DFT results

the Bethe-Salpeter equation (on r2SCAN's bands, from G0W0's gap) run on cubic VNa3S4 (#217), gap: G0W0 finished: calculated optical gap (first bright exciton, based on the G₀W₀ band gap) = 1.99 eV
DFT-r2SCAN run on cubic TaCsF6 (#206) finished: density ρ = 4.35 g/cm3, decomposition energy ΔE_d (compound minus competing phases) = 16 meV per atom, atomization energy per atom = 5.26 eV atom⁻¹
isotropic Eliashberg theory in PBEsol run on tetragonal AlCaSi (#109) finished: superconducting T_c within the isotropic approximation to Eliashberg theory = 6.6 K; vs measured: AlCaSi (phase not stated): superconducting temperature = 8 K
DFT-r2SCAN run on orthorhombic PdKH2 (#63) finished: room-temperature resistivity = 65.9 μΩ-cm
DFT-HSE06 run on tetragonal AgTlI2 (#140) finished: calculated smallest direct gap = 2.05 eV
r2SCAN+rVV10 run on Y5GeSi2 (Cmcm) finished: net magnetic moment μ = 0.00 Bohr magnetons per atom
r2SCAN+rVV10 run on orthorhombic Ti2BN (#63) finished: average volume per atom = 10.0 Å3/atom
DFT-r2SCAN run on beta-SrCN2 finished: calculated energy band gap = 3.55 eV
r2SCAN+rVV10 run on cubic Na4Si3B3O12Cl (#218) finished: formation energy = -2.69 eV atom⁻¹
DFT-r2SCAN run on NaMnBeGe2 (P4/nmm) finished: average volume per atom = 17.1 Å3/atom
r2SCAN+rVV10 run on orthorhombic In2BaTe4 (#40) finished: electron effective mass for density of states calculations = 0.50 m_e, m*_e along the lightest axis = 0.33 m_e, electron effective mass in the heaviest direction = 1.08 m_e, splitting between the lowest and next conduction bands at the conduction band minimum = 1.12 eV, density of states effective mass of holes m_dh = 1.89 m_e, lowest hole effective mass in any crystal direction = 0.57 m_e
DFT-r2SCAN run on tetragonal NiSrSi3 (#107) finished: density ρ = 4.50 g/cm3, atomization energy per atom = 4.54 eV atom⁻¹, density of states at the Fermi level = 0.31 per eV per atom
DFT-r2SCAN run on SrPtSe2 (P4/mbm) finished: density ρ = 7.69 g/cm3, decomposition energy ΔE_d (compound minus competing phases) = 84 meV per atom, atomization energy per atom = 4.43 eV atom⁻¹
G0W0 with the Bethe-Salpeter equation (from r2SCAN) run on cubic LaOF (#216) finished: calculated optical band gap (G0W0-BSE) = 6.92 eV, lowest direct exciton energy (G0W0+BSE) = 6.92 eV, calculated electron–hole binding energy counted in the optical gap E_opt = 0.66 eV
r2SCAN+rVV10 with independent particles and HSE06's gap, where absorption reaches 1 per μm run on Cs2Sn2BrCl5 (P21/c), gap: HSE06, wavelength: 589, thickness: 500 finished: absorption onset (α = 1 μm⁻¹) = 3.26 eV
DFT-r2SCAN run on K3LuSi2O6(OH)2 (P-1) finished: calculated smallest direct gap = 4.79 eV
GW (G0W0 from r2SCAN) run on tetragonal NaKO (#129) finished: calculated energy band gap = 4.80 eV
r2SCAN, for one domain at 0 K run on Ba3Ga3TaSi2O14 (P321) finished: absolute c-axis piezoelectric strain coefficient d_33 = 0.0 pC/N
DFT-r2SCAN run on monoclinic CoLaN3 (#12) finished: net magnetic moment μ = 0.00 Bohr magnetons per atom
DFT-HSE06 run on orthorhombic BiSrLi (#62) finished: calculated energy band gap = 1.04 eV
r2SCAN+rVV10 run on tetragonal ZrBaTeS2 (#129) finished: formation energy = -1.84 eV atom⁻¹
DFT-r2SCAN run on monoclinic IrSiAs3 (#4) finished: density ρ = 7.99 g/cm3, decomposition energy ΔE_d (compound minus competing phases) = 111 meV per atom, atomization energy per atom = 4.39 eV atom⁻¹
DFT-r2SCAN run on monoclinic Be2Na2O3 (#12) finished: ε_∞ = 2.64, lowest optic-mode frequency ω_opt,min = 164 cm⁻¹, frequency of the highest optical mode at the Γ point (LO–TO splitting included) = 1106 cm⁻¹, Pekar factor 1/ε_∞ − 1/ε_0 = 0.259
DFT-r2SCAN run on NbBO4 (I41/a) finished: calculated energy band gap = 2.91 eV
PBEsol, from the optical spectrum run on orthorhombic FeNbB3 (#63), wavelength: 450, thickness: 10 finished: conduction-electron plasma energy = 3.04 eV
DFT-r2SCAN run on rhombohedral ZnNaF3 (#161) finished: max. k_t² = 2.7 %, d_33,max = 10.3 pC/N, highest longitudinal piezoelectric stress constant = 0.48 C/m², highest e31,f of a substrate-clamped film = 0.56 C/m², maximum piezoelectric voltage constant g_33 = 114.8 mV m/N, largest ratio of the squared effective piezoelectric coefficient e31,f to the absolute permittivity = 3.8 GPa
r2SCAN, of the electrons alone run on SiOTe (Cmc21) finished: birefringence δ = 0.786, n = 2.223
DFT-HSE06 run on orthorhombic ThGeTe4 (#36) finished: calculated energy band gap = 1.25 eV
DFT-r2SCAN run on trigonal Po2TeO6 (#164) finished: density ρ = 8.94 g/cm3, decomposition energy ΔE_d (compound minus competing phases) = 202 meV per atom, atomization energy per atom = 3.51 eV atom⁻¹
DFT-r2SCAN run on BaRhH3 (Pm-3m) (remark: the magnetic order is undecided) finished: maximum local moment m_max = 0.07 μ_B, magnetic polarization J = 0.03 T, Fermi-level spin polarization magnitude = 3 %, magnetic energy difference ΔE = E_other − E_FM (lowest-energy other order) = 1 meV per magnetic atom
r2SCAN+rVV10 run on PbBi2Po4 (R-3m) finished: formation energy = -0.21 eV atom⁻¹
DFT-r2SCAN run on tetragonal Mg4GeS5 (#79) finished: density ρ = 3.01 g/cm3, atomization energy per atom = 3.90 eV atom⁻¹